Computed values

At the r2SCAN meta-GGA level, Ba2SrSn2Sb4 in C2/m shows a unit-cell parameter a of 16.84 Å, a length of lattice vector b of 5.261 Å and a unit-cell parameter c of 7.722 Å.
At the TASK level, Al incorporated on the Ga sublattice (Al$_{Ga}$) in tetragonal PtNi$_5$Ga$_2$ in I4/mmm, tetragonal (1 in 8) shows an electronic density of states near the Fermi level (within about 0.4 eV) of 0.676 states/eV per atom, a spin polarisation in the vicinity of the Fermi level of -58.48 %, a M$_{tot}$ per cell of 7.62 μB and a highest spin magnetic moment among all atomic sites of 0.437 μB.
According to r2SCAN meta-GGA, perovskite GdInO$_3$ has a highest spin magnetic moment among all atomic sites of 6.756 μB.
At the DFT (PBEsol) level, tetragonal Pt$_2$Co$_3$Ru$_3$Al$_8$ in I4/mmm, tetragonal shows a mean atomic volume of 13 Å3/atom.
At the r2SCAN meta-GGA level, Ni substituting for Mo (site 1 of 2) in β′-MoO3 in P21/c (1 in 8) shows an average distance from the impurity site to the 6 nearest atoms of 1.854 Å and a relative variation of the volume per atom of -3.388 %.
At the PET-OMat-S (machine-learned potential) level, monoclinic KAuS$_3$ in C2/c, monoclinic shows a formation energy from the elements of -0.5 eV per atom.
At the r2SCAN meta-GGA level, Mo incorporated on the Zr sublattice (Mo$_{Zr}$) (site 1 of 3) in hexagonal HfZr$_5$N$_6$ in P$\bar{6}$m2, hexagonal (1 in 20) shows a unit-cell parameter a of 3.164 Å, a unit-cell parameter c of 16.45 Å, an average distance from the impurity site to the 6 nearest atoms of 2.253 Å and a relative variation of the volume per atom of -0.826 %.
At the r2SCAN meta-GGA level, a (001)-oriented surface of tetragonal SrH$_4$N$_2$ in I4$_1$/amd, tetragonal (13.6 Å film) shows a surface energy of 0.4 J m⁻².